Q: What does HSE06 give for monoclinic In$_{12}$P$_{10}$S$_{3}$ (space group Cc, No. 9)?
A: The computed minimum direct energy gap is 1.54 eV.

Task: estimate the r2SCAN+rVV10 result for trigonal RuPoBr$_{6}$ (space group P$\bar{3}$1c, No. 163).
Answer: computed minimum direct energy gap 1.03 eV

Q: What does r²SCAN give for monoclinic ordered Sc$_{0.25}$Ga$_{0.75}$N (space group Cm, No. 8)?
A: The computed minimum direct energy gap is 1.93 eV.

Q: What does r2SCAN+rVV10 give for triclinic ScAg$_{2}$SbO$_{5}$ (space group P$\bar{1}$, No. 2)?
A: The computed minimum direct energy gap is 1.22 eV.

Task: estimate the r²SCAN result for orthorhombic HfAl$_{2}$CaO$_{6}$ (space group Pnnm, No. 58).
Answer: computed minimum direct energy gap 4.73 eV

Task: estimate the HSE06 result for monoclinic Al$_{2}$AgLiTe$_{4}$ (space group Pm, No. 6).
Answer: computed minimum direct energy gap 1.57 eV

Task: estimate the r2SCAN+U result for trigonal CrAl$_{3}$O$_{6}$ (space group P321, No. 150).
Answer: computed minimum direct energy gap 3.16 eV

Task: estimate the HSE06 result for monoclinic CaLi$_{3}$TeI$_{3}$ (space group Pm, No. 6).
Answer: computed minimum direct energy gap 4.26 eV and computed energy gap including spin-orbit interaction 4.02 eV

Q: What does r2SCAN+rVV10 give for trigonal tungsten(IV) selenide (WSe$_{2}$) (space group P31m, No. 157)?
A: The computed minimum direct energy gap is 0.72 eV.
When WSe2 (2H, P63/mmc) is measured, the smallest direct gap is 1.71 eV (77 K, A exciton transition energy, exciton binding not added).

Task: estimate the HSE06 result for rhombohedral manganese(II) carbodiimide (MnCN$_{2}$) (space group R$\bar{3}$m, No. 166).
Answer: computed minimum direct energy gap 3.83 eV

Task: estimate the HSE06 result for CsBeVS3 (space group P21/m).
Answer: computed minimum direct energy gap 2.15 eV and density 3.51 g/cm^3

Q: What does HSE06 give for cubic sodium ferrite (NaFeO$_{2}$) (space group P2$_{1}$3, No. 198)?
A: The computed minimum direct energy gap is 3.96 eV, the density is 3.14 g/cm^3 and the energy above the convex hull of competing phases is 108 meV/atom.
Experimentally, NaFeO2 (phase not stated) has a density of 4.05 g/cm³.

Task: estimate the HSE06 result for Lu2CuO4 (space group I4/mmm).
Answer: computed minimum direct energy gap 3.29 eV, density 9.58 g/cm^3 and energy above the convex hull of competing phases 92 meV/atom

Task: estimate the HSE06 result for Ac2NI3 (space group P-1).
Answer: computed minimum direct energy gap 3.87 eV

Q: What does HSE06 give for orthorhombic Cd$_{3}$TeSe$_{2}$ (space group Imm2, No. 44)?
A: The computed minimum direct energy gap is 1.35 eV and the computed energy gap including spin-orbit interaction is 1.18 eV.

Task: estimate the r2SCAN+U result for orthorhombic MoInMnO$_{4}$ (space group Imma, No. 74).
Answer: computed minimum direct energy gap 1.93 eV

Task: estimate the r2SCAN+rVV10 result for orthorhombic Ag$_{4}$BaO$_{3}$ (space group Pbcm, No. 57).
Answer: computed minimum direct energy gap 0.97 eV

Q: What does r²SCAN give for Sr2YF7 (space group R-3)?
A: The computed minimum direct energy gap is 7.70 eV.

Task: estimate the r2SCANh result for orthorhombic WPdO$_{4}$ (space group Cmmm, No. 65).
Answer: computed minimum direct energy gap 0.81 eV, density 7.26 g/cm^3 and energy above the convex hull of competing phases 204 meV/atom

Task: estimate the r2SCANh result for rhombohedral Ca$_{2}$Ge$_{3}$O$_{8}$ (space group R$\bar{3}$m, No. 166).
Answer: computed minimum direct energy gap 4.78 eV, density 4.70 g/cm^3 and energy above the convex hull of competing phases 71 meV/atom

Q: What does r2SCAN+rVV10 give for rhombohedral PtSi$_{2}$As$_{4}$ (space group R$\bar{3}$, No. 148)?
A: The computed minimum direct energy gap is 0.83 eV.

Task: estimate the HSE06 result for trigonal SnCa$_{2}$I$_{3}$ (space group P$\bar{3}$m1, No. 164).
Answer: computed minimum direct energy gap 1.39 eV and computed energy gap including spin-orbit interaction 1.08 eV

Task: estimate the r2SCAN+U result for triclinic CrZnF$_{4}$ (space group P$\bar{1}$, No. 2).
Answer: computed minimum direct energy gap 1.75 eV

Q: What does r²SCAN give for trigonal Sc$_{3}$CuO$_{6}$ (space group P$\bar{3}$1m, No. 162)?
A: The computed minimum direct energy gap is 1.62 eV.

Q: What does HSE06 give for cubic Tc$_{2}$Tb$_{2}$O$_{7}$ (space group Fd$\bar{3}$m, No. 227) (remark: 4f levels left out)?
A: The computed minimum direct energy gap is 2.91 eV and the computed energy gap including spin-orbit interaction is 2.80 eV.

Task: estimate the HSE06 result for monoclinic Sb$_{2}$TeS$_{2}$ (space group P2/c, No. 13).
Answer: computed minimum direct energy gap 0.67 eV and computed energy gap including spin-orbit interaction 0.28 eV

Task: estimate the r²SCAN result for monoclinic FeCoBa$_{4}$N$_{4}$ (space group Cm, No. 8).
Answer: computed minimum direct energy gap 0.50 eV

Task: estimate the HSE06 result for trigonal Au$_{2}$ThP$_{2}$ (space group P$\bar{3}$m1, No. 164).
Answer: computed minimum direct energy gap 1.06 eV

Q: What does r²SCAN give for orthorhombic InScSr$_{3}$Sb$_{4}$ (space group Pmn2$_{1}$, No. 31)?
A: The computed minimum direct energy gap is 0.90 eV.

Q: What does HSE06 give for monoclinic Mn$_{3}$Li$_{2}$Si$_{3}$O$_{10}$ (space group C2/c, No. 15)?
A: The computed minimum direct energy gap is 4.33 eV, the density is 3.47 g/cm^3 and the energy above the convex hull of competing phases is 20 meV/atom.

Q: What does HSE06+D3 give for Ag3CuTeSe (space group I213)?
A: The computed minimum direct energy gap is 0.95 eV, the computed energy gap including spin-orbit interaction is 0.84 eV and the density is 8.07 g/cm^3.

Task: estimate the HSE06 result for trigonal AgNaF$_{2}$ (space group P3m1, No. 156).
Answer: computed minimum direct energy gap 3.99 eV and computed energy gap including spin-orbit interaction 3.29 eV